[DFT-r2SCAN] Ga2AgInS4 (I4/m) (remark: doubtful): refractive index at a wavelength of 589 nm = 2.838, extinction coefficient at 589 nm = 0.402, extinction coefficient at 193 nm = 1.946
[DFT-PBEsol] Ag3Ta (P4/mmm) (remark: doubtful: two programs disagree under PBEsol): refractive index at a wavelength of 589 nm = 2.814, extinction coefficient at 193 nm = 1.741
[rev-vdW-DF2] Se2O (C2) (remark: doubtful): refractive index at a wavelength of 589 nm = 4.282
[DFT-PBEsol] Al8Pt5Ru3 (Pm-3m) (remark: doubtful: two programs disagree under PBEsol): refractive index at a wavelength of 589 nm = 2.667, refractive index at a wavelength of 193 nm = 2.618
[DFT-PBEsol] zinc-blende HgTe, substitutional Sb impurity at the Hg site, doped with 25% antimony (remark: doubtful: two programs disagree under PBEsol): refractive index at a wavelength of 589 nm = 2.711, extinction coefficient at 589 nm = 1.741
[DFT-PBEsol] AlFeMnTi (F-43m) (remark: doubtful: two programs disagree under PBEsol): refractive index at a wavelength of 589 nm = 3.551, extinction coefficient at 589 nm = 3.042, extinction coefficient at 193 nm = 1.673
[DFT-PBEsol] Ca4GeTe3S2 (P1) (remark: doubtful: two programs disagree under PBEsol): refractive index at a wavelength of 589 nm = 3.518
[DFT-PBEsol] rutile SnO2, substitutional Ge impurity at the O site, doped with 25% germanium (remark: doubtful): refractive index at a wavelength of 589 nm = 2.716
[DFT-PBEsol] ordered Mg0.75Cd1.25Si (P-43m) (remark: doubtful): refractive index at a wavelength of 589 nm = 5.225, refractive index at a wavelength of 193 nm = 0.403
[DFT-PBEsol] ordered In0.2Ga0.8Sb (Imm2) (remark: doubtful): refractive index at a wavelength of 589 nm = 4.016, extinction coefficient at 589 nm = 1.926